When GeS₂ (No. 33) is calculated with DFT (r2SCAN), the calculated band gap is 2.78 eV. Measurements on GeS2 (phase not stated) find a band gap of 3.4 eV.